Calculated properties

At the rev-vdW-DF2//r²SCAN+rVV10 level, ZnEt2 adsorbed on hydroxylated wurtzite ZnO(0001), with 5.6 bridging OH per nm² (molecularly adsorbed at 0.92 per nm²) (remark: not checked against measurements; the slab has an unscreened polarization field; at best metastable, as a reacted form is lower in r2SCAN+rVV10; a bond of the surface opens) shows an E_ad (negative values indicate attraction to the surface) of -1.10 eV.
According to ωB97M-V/SMD//B3LYP-D4, the Si-C bond-breaking step in the aqueous etch of Si(OSiH₃)₃-CH₃ (cluster model of an organosilicate low-k dielectric) by water aided by ethylenediamine (with 3 extra explicit water molecules and 1 M etchant, via an associative route) (remark: this method missed its lab check; the change with temperature is unreliable) has a Gibbs energy of activation at 80 °C taken as the largest increase from the reactants or any preceding minimum of 165.7 kJ mol⁻¹ and a base-10 logarithm of the per-bond Eyring rate in s⁻¹ at 80 °C and an etchant concentration of 1 mol L⁻¹ of -11.6.
At the transition-state theory on optB88-vdW//r²SCAN+rVV10 level, the reaction Mo(CO)6 → MoC6O6(NH2)* (in which the surface's Si-N bond parts, with what it took from the surface in brackets) at a full inhibitor layer of pivalic acid (bound by tBuCOOH + NH2* → C5H9O2* + NH3; 3.4 per nm²), less one molecule per cell, on amorphous Si₃N₄ film surface with NH₂ and NH site densities of 4.3 and 4.3 nm⁻², respectively (10 Pa gas pressure, 1.16 nm² cell) (remark: not checked against measurements; its edge-sharing tetrahedra may be unusually reactive; one patch of a glass that a learned potential made; the product can fall back, so it assumes a further step that takes 1 s; the slab has a lower form; with estimated vibrations) shows a log10 of the site-normalized net reaction rate in s⁻¹ at 150 °C, with competing channels neglected of -20.4, a log10 of the site-normalized net reaction rate in s⁻¹ at 250 °C, with competing channels neglected of -18.2 and a log10 of the site-normalized net reaction rate in s⁻¹ at 350 °C, with competing channels neglected of -17.4.
According to ωB97M-V//r²SCAN+rVV10, the reaction Zr(HCOO)2* + 2 F* → Zr vacancy + ZrF2(HCOO)2(g) at a top Zr atom (originally bonded to 6 F) on (100) face of β-ZrF₄ (cell area 1.54 nm²) (remark: not checked against measurements) has a desorption energy of the volatile etch product of 4.47 eV.
At the LAK on r²SCAN geometries level, an In atom (neighbours O at 2.07, 2.19, 2.19, 2.20 and 2.21 Å; nearest metal Zn at 3.06 Å; 2.4 Å from the defect) at an O vacancy holding one H (charge 0; as H on metal; the missing O was bonded to 2 In and 1 Ga; nearest metals Zn at 1.7 Å, Ga at 1.9 Å, In at 2.4 Å, In at 2.5 Å and In at 3.8 Å) in a-In–Ga–Zn–O with cation ratio In:Ga:Zn = 1:2:1 (remark: not checked against measurements; a learned potential made the glass; it may ionize in a larger cell; the isotropic part lacks core polarization; this form is never the stable one in HSE06) shows a ¹¹⁵In Fermi contact hyperfine coupling of 84.0 MHz, a principal hyperfine parameter A_ii of ¹¹⁵In (smallest in magnitude) of 82.0 MHz, a ¹¹⁵In A-tensor principal value (middle by absolute value) of 82.0 MHz and a ¹¹⁵In hyperfine coupling tensor principal component (largest in magnitude) of 89.0 MHz.
At the r²SCAN ΔSCF level, Al on Zn's site in InGaZnO4 [P2/m] (Ga and Zn ordered in rows, charge +1, atom: O with 2 Ga at 1.91 Å, 1 Zn at 2.02 Å and 1 Al at 2.24 Å, 2.2 Å from the defect) (remark: such values missed their lab check) shows an O 1s XPS chemical shift vs. the equivalent site in the defect-free crystal of 0.80 eV, an O 1s core-level binding energy shift relative to the average over O sites in the perfect crystal of 1.06 eV, an O 1s initial-state CLS vs. the equivalent site in defect-free bulk of 0.77 eV and a final-state term of the O 1s CLS (referenced to the equivalent site in the defect-free bulk) of 0.03 eV.
According to ωB97X-D3(BJ), gaseous SnHMe (name: hydrido(methyl)tin) has a centre-to-ligand Sn–H distance of 1.770 angstrom, a Sn–C separation of 2.175 angstrom and a C–Sn–H interatomic angle of 93 deg.
According to DFT (r2SCAN), the (100) surface of NaCl [Fm-3m] (16.8 Å slab, relaxed in the 1×1 cell, cut between atomic planes 2.80 Å apart, with Na and Cl outermost on both sides) (remark: may be a surface state) has an ionisation potential (vacuum level minus highest occupied level) of 6.97 eV.
According to ωB97M-V//ωB97X-D3(BJ), the gas-phase dissociation AlCl2(hfac)⁻ → AlCl(hfac)⁻ + Cl (hfac: hexafluoroacetylacetonato) (remark: not checked against measurements; a ground state's spin is unsure) has a dissociation energy D_0 of 5.70 eV.
According to transition-state theory on rev-vdW-DF2//r²SCAN+rVV10, the reaction O-H* + ZnMe2 → O-ZnMe* + CH4 (first ligand exchange) on hydroxylated beta-Ga₂O₃ (010) surface with 5.8 terminal and 5.8 bridging OH groups per square nanometre (surface supercell of 1.37 nm²) (remark: r2SCAN+rVV10 missed its lab check on barriers) has a log rate (base 10, s⁻¹ per free site) with the gas at 1 Torr as the initial state, at 100 °C of 4.1, a log rate (base 10, s⁻¹ per free site) with the gas at 1 Torr as the initial state, at 200 °C of 3.5, a log rate (base 10, s⁻¹ per free site) with the gas at 1 Torr as the initial state, at 300 °C of 3.2, a log rate (base 10, s⁻¹ per free site) with the gas at 1 Torr as the initial state, at 400 °C of 3.0, a log₁₀ of the first-order rate constant for reaction from the adsorbed state, in s⁻¹, at 100 °C of 9.1 and a log₁₀ of the first-order rate constant for reaction from the adsorbed state, in s⁻¹, at 200 °C of 10.0.
At the PBE0-D3(BJ)/SMD//B3LYP-D4 with 12 explicit outer waters level, the aqueous equilibrium [CrO2F3]⁻ + HF ⇌ [CrOF4(OH)]⁻ (remark: not checked against measurements, and ωB97M-V/SMD's mean absolute error on binding constants is 1.8 log units; a relaxation didn't converge; a species often fell apart among outer waters) shows a log K_eq at 25 °C of -24.5.
According to hybrid DFT (HSE06), a B-for-O substitution in C-type Dy₂O₃ (remark: a further charge may be stable) has a highest stable defect charge state of 5 e.
According to ωB97M-V/SMD//B3LYP-D4, the second intermediate in the aqueous cleavage of the Si-Sn bond of SiF3-SnH3 (a cluster model of SiGeSn) by water (3 further explicit waters, in pure water, associative path; at this point: adduct) has a Wiberg bond index (WBI) for the Si-Sn bond to the departing group of 0.86, an IAO partial charge of the central Si of 1.62 e, an intrinsic atomic orbital (IAO) charge of the departing tin of 0.39 e and a Wiberg bond index of the newly formed Si–O bond of 0.66.
At the HISS level, a P-for-O substitution in α-Al₂O₃ (net spin moment: 0 μB for charge +1, 1 μB for charge 0) (remark: this method missed its lab check) shows a charge-state transition level (0/+1) referenced to the VBM of 4.29 eV and a charge-state transition level (0/+1) under the CBM of 5.15 eV.
According to DFT (r2SCAN), ZrB₂ [No. 191] (AlB₂-type, (112̄0)[0001] shear, other stress components relaxed) (remark: past the first instability in r2SCAN) has a volume strain ε_V under 24.5% applied shear strain of 5.9 %, a volume strain ε_V under 28% applied shear strain of 7.6 %, a volume strain ε_V under 31.5% applied shear strain of 9.6 % and a volume strain ε_V under 35% applied shear strain of 11.6 %.
At the PBE0-D3(BJ) level, the gas-phase reaction AlEt3 + HF → AlEt2F + C2H6 (remark: not checked against measurements; the reactants first form a complex; the barrier from the reactants' complex may be much higher) shows a one-step barrier height in enthalpy at 298 K with respect to the free reactants of -31.6 kJ mol⁻¹ and an Eyring activation entropy of one step at 298 K and 1 bar, with separated reactants as reference of -137 J/(mol K).